Calculated properties

- 4H-SiC, V_Si–O_C, on a hexagonal C lattice site and a quasi-cubic Si lattice site, total spin moment 2 μB in the 0 charge state and 1 μB in the -1 charge state: DFT-r2SCAN (remark: such energies were too low in their lab check) vertical emission energy if radiative (electron capture at charge 0) 0.70 eV, vertical photoionization energy (electron release from charge -1) 1.29 eV, vertical emission energy if radiative (hole capture at charge -1) 1.32 eV, vertical photoionization energy (hole release from charge 0) 1.90 eV
- Ru (0001), bare, reaction HfCl4 → HfCl3* + Cl* at a full inhibitor layer of benzaldehyde (bound by benzaldehyde → C7H5O* + ½ H2; 2.5 per nm²), less one molecule per cell,, surface cell area 1.57 nm²: optB88-vdW//r2SCAN+rVV10 (remark: not checked against measurements; other bonds change too; the inhibitors move aside, over an unknown barrier) reaction energy (from the separated reactants to the adsorbed products) -1.78 eV
- am-Al2O3 with 7.2 F per nm² of surface, reaction Al(OCH3)* + F* + Si(CH3)3(OCH3)(g) → Al(OCH3)2* + SiF(CH3)3(g) at a top Al atom (originally bonded to 2 O and 2 F), 1.11 nm² supercell: RPBE//r2SCAN+rVV10 (remark: not checked against measurements; one patch of a glass that a learned potential made; the surface is metastable, as it has a lower form) reaction energy of the ligand's uptake -0.34 eV
- cyclo[CH(SiI3)CHCHCHCH] adsorbed on Si-terminated C49-TiSi2(021) (axes a < c < b): detailed balance with unit sticking on rev-vdW-DF2 (remark: this method missed its lab check on binding energies) log10 of the desorption rate constant in s⁻¹ (200 °C) 5.9, log10 of the desorption rate constant in s⁻¹ (300 °C) 8.3, log10 of the desorption rate constant in s⁻¹ (400 °C) 10.0
- gas-phase dissociative electron attachment e⁻ + Si(iBu)Cl2 → SiCl2 + iBu⁻: CCSD(T)//ωB97X-D3(BJ) (remark: not checked against measurements) thermochemical threshold energy at 0 K 1.83 eV
- ZnO (P63mc) with Br on 2.78% of the O sites (1.2×10²¹ cm⁻³), periodic array of neutral dopants, at the undoped r2SCAN lattice, no spin-orbit coupling: HSE06 on r2SCAN geometries (remark: this method missed its lab check) calculated change in the band gap on doping (between the host-like band edges) -0.105 eV
- GaN [P6_3mc], Se_N at a perfect a-type screw dislocation in the basal plane, Burgers vector 1/3⟨11-20⟩, line along ⟨11-20⟩, core structure: shuffle set, in the middle of a six-membered ring, one defect per 12.7 Å of line: DFT-r2SCAN (remark: this method missed its lab check in Si) binding energy to the dislocation (positive if they attract, charge +1) 1.14 eV
- HfI4 adsorbed on α-cristobalite SiO2(101) with 4.9 single silanols per nm², coverage 0.61 per nm², intact: r2SCAN+rVV10 net Bader charge on the adsorbate 0.05 e, vacuum level shift on adsorption 0.38 eV